First-principles data

According to OFR2, a neutral Pd-on-Ta antisite in Ta2Pd9Au (space group P4/mmm) (24-atom cell) has a density of states within about 0.4 eV of the Fermi energy of 0.704 states/eV per atom. At the LDA level, a Pb atom occupying a Ga lattice site (PbGa) (5-fold site) in Ga6Pu (space group P4/nbm, No. 125) (substituted fraction x = 1/24) (remark: not the ground state) shows a density of states within about 0.4 eV of the Fermi energy of 1.199 states/eV per atom, a spin polarization near the Fermi level of 76.21 %, a total magnetization of the cell of 21.78 μ_B and a largest single-site spin moment (m_max) of 4.998 μ_B. According to HSE, BiSc2Te (space group R3m, No. 160) has a density of states within about 0.4 eV of the Fermi energy of 0.511 states/eV per atom. According to GGA-PBEsol, an In atom occupying a Ga lattice site (InGa) (4-fold site) in Ba2CuGa3Ge4 (space group C222, No. 21) (substituted fraction x = 1/9) has a density of states within about 0.4 eV of the Fermi energy of 0.308 states/eV per atom. According to GGA-PBEsol, ScNb2Rh9 (space group P4/mmm) has a density of states within about 0.4 eV of the Fermi energy of 0.807 states/eV per atom. According to HISS, Ge on a lattice site (GeBi) in rhombohedral bismuth (substituted fraction x = 1/32) (remark: doubtful) has a density of states within about 0.4 eV of the Fermi energy of 0.162 states/eV per atom. At the AM05 level, gamma-pentaniobium trisilicide shows a density of states within about 0.4 eV of the Fermi energy of 0.714 states/eV per atom. At the LDA level, Mo substituting for Ta in ScTaCr4 (space group F-43m) (25% Mo) shows a density of states within about 0.4 eV of the Fermi energy of 0.652 states/eV per atom. At the rev-vdW-DF2 level, AgCaPt4 (space group F-43m, No. 216) shows a density of states within about 0.4 eV of the Fermi energy of 0.541 states/eV per atom. According to r²SCAN, Ir5V3 (space group Amm2, No. 38) has a density of states within about 0.4 eV of the Fermi energy of 0.789 states/eV per atom, a Voigt–Reuss–Hill shear modulus of 166.5 GPa, a Young's modulus (Voigt–Reuss–Hill average) of 425.3 GPa, a Poisson's ratio from the Hill-averaged bulk and shear moduli of 0.278, a longitudinal sound velocity vl (polycrystalline) of 5.663 km s⁻¹ and a transverse elastic wave velocity in the polycrystal of 3.143 km s⁻¹. At the r²SCAN level, C3OSc8 (space group R-3m, No. 166) shows a density of states within about 0.4 eV of the Fermi energy of 0.592 states/eV per atom. At the HSE03 level, Ga4PdSr2Zn3 (space group C222, No. 21) shows a density of states within about 0.4 eV of the Fermi energy of 0.365 states/eV per atom. At the HSE level, a Cu atom occupying a Co lattice site (CuCo) in Al2CoNi2Pt (space group P4mm, No. 99) (substituted fraction x = 1/4) shows a density of states within about 0.4 eV of the Fermi energy of 0.323 states/eV per atom, a spin polarization near the Fermi level of -5.05 %, a total magnetization of the cell of 6.39 μ_B and a largest single-site spin moment (m_max) of 1.963 μ_B. At the GGA-PBEsol level, BaGa4 (space group I4/mmm, No. 139) (remark: doubtful) shows a density of states within about 0.4 eV of the Fermi energy of 0.258 states/eV per atom. At the HSE level, an In atom occupying a vanadium lattice site (In_V) in L12 Rh3V (substituted fraction x = 1/8) shows a density of states within about 0.4 eV of the Fermi energy of 0.418 states/eV per atom. At the r²SCAN+D3(BJ)-ATM level, a Hf atom occupying a Sc lattice site (HfSc) (9-fold site) in SbSc5Si2 (space group Fmmm, No. 69) (substituted fraction x = 1/20) shows a density of states within about 0.4 eV of the Fermi energy of 1.082 states/eV per atom. According to r²SCAN+SOC, an In atom occupying an Al lattice site (InAl) in Al2YZn2 (space group I4/mmm, No. 139) (dopant: In, 25%) has a density of states within about 0.4 eV of the Fermi energy of 0.250 states/eV per atom. According to GGA-PBEsol, Hf3TiC2N2 (space group P4/mmm) has a density of states within about 0.4 eV of the Fermi energy of 0.278 states/eV per atom. According to HISS, a neutral vacancy on the Sn sublattice (VSn) (12-fold site) in LaRhSn5 (space group P4/mmm, No. 123) (28-atom host supercell) has a density of states within about 0.4 eV of the Fermi energy of 0.365 states/eV per atom. According to SG4, a neutral Ge vacancy in Rh3Ge2 (space group P-3m1) (30-atom cell) (remark: doubtful) has a density of states within about 0.4 eV of the Fermi energy of 0.472 states/eV per atom. According to GGA-PBEsol, a neutral vacancy on the Zr sublattice (VZr) (11-fold site) in CoSe2Zr6 (space group P31m, No. 157) (27-atom host supercell) has a density of states within about 0.4 eV of the Fermi energy of 0.790 states/eV per atom. According to HSE, Ag2MoPd5 (space group I4/mmm, No. 139) has a density of states within about 0.4 eV of the Fermi energy of 0.527 states/eV per atom. According to HSE, BSn3Zr5 (space group P6_3/mcm, No. 193) has a density of states within about 0.4 eV of the Fermi energy of 0.504 states/eV per atom. According to rev-vdW-DF2, GeSi4Sn3 (space group Cmm2, No. 35) has a density of states within about 0.4 eV of the Fermi energy of 0.064 states/eV per atom. At the GGA-PBEsol level, CoIn2 (space group Fddd) shows a density of states within about 0.4 eV of the Fermi energy of 0.940 states/eV per atom. According to r²SCAN+SOC, CuIn (space group P63/mmc) (remark: doubtful) has a density of states within about 0.4 eV of the Fermi energy of 0.378 states/eV per atom. At the AM05 level, a neutral vacancy on the Ta sublattice (VTa) (site 1 of 3) in C2MoTa3 (space group P3m1, No. 156) (24-atom host supercell) shows a density of states within about 0.4 eV of the Fermi energy of 0.427 states/eV per atom. At the r²SCAN+D3(BJ) level, a P atom occupying a Se lattice site (PSe) (site 3 of 5) in Hf4Se5Te3 (space group P3m1, No. 156) (substituted fraction x = 1/15) (remark: doubtful: the average over energy may be far from the value at the Fermi level itself, and can even change the other way) shows a density of states within about 0.4 eV of the Fermi energy of 0.141 states/eV per atom. According to HSE, a neutral As vacancy (site 4 of 4) in Ga6NAs4Sb (space group Cm) (36-atom cell) has a density of states within about 0.4 eV of the Fermi energy of 0.107 states/eV per atom. According to GGA-PBEsol, AgMg2Ni (space group Fm-3m, No. 225) has a density of states within about 0.4 eV of the Fermi energy of 0.421 states/eV per atom. According to r²SCAN, neutral interstitial N (N_i) in Al2N2TaTi3 (space group P3m1, No. 156) (32-atom host supercell) has a density of states within about 0.4 eV of the Fermi energy of 0.399 states/eV per atom. At the GGA-PBEsol level, a neutral Ni vacancy (site 1 of 3) in CoPtNi3Al3 (space group Pm) (24-atom cell) shows a density of states within about 0.4 eV of the Fermi energy of 0.620 states/eV per atom.